r2SCAN+rVV10 predicts that a free-standing (001) film of 2 cation layers cut from polar orthorhombic (Pca21) ZrO2 (polar axis c, with 1 × (F⁻ added on the positive face and O replaced by F on the negative face) per 27 Å² cell, faces named by its polarization as cut) (remark: not checked against measurements; the film left that phase as it relaxed, and what it became depends on the search) has a layer-averaged cation Bader charge (cation layer 1, numbered from the positive face of the polarisation) of 2.62 e and a layer-averaged cation Bader charge (cation layer 2, numbered from the positive face of the polarisation) of 2.64 e.
r2SCAN+rVV10 predicts that a free-standing HfO2 slab (parent phase: monoclinic P21/c, orientation: (011), cation layers: 8) (1 × (O → NH) per face per cell, cell area 37 Å²) (remark: not checked against measurements) has a cation Bader charge averaged over cation layer 1 on both sides (layer 1 = outermost) of 2.56 e, a cation Bader charge averaged over cation layer 2 on both sides (layer 1 = outermost) of 2.63 e, a cation Bader charge averaged over cation layer 3 on both sides (layer 1 = outermost) of 2.65 e and a cation Bader charge averaged over cation layer 4 on both sides (layer 1 = outermost) of 2.65 e.
r2SCAN+rVV10 gives a free-standing (011) film of 6 cation layers cut from polar orthorhombic (Pca21) Hf0.5Zr0.5O2 (polar axis c, Hf and Zr in alternate planes, bare) (remark: not checked against measurements; it may have no barrier to the lower form; only metastable) a layer-averaged cation Bader charge (cation layer 1, numbered from the positive face of the polarisation) of 2.60 e, a layer-averaged cation Bader charge (cation layer 2, numbered from the positive face of the polarisation) of 2.66 e, a layer-averaged cation Bader charge (cation layer 3, numbered from the positive face of the polarisation) of 2.67 e, a layer-averaged cation Bader charge (cation layer 4, numbered from the positive face of the polarisation) of 2.66 e, a layer-averaged cation Bader charge (cation layer 5, numbered from the positive face of the polarisation) of 2.65 e and a layer-averaged cation Bader charge (cation layer 6, numbered from the positive face of the polarisation) of 2.61 e.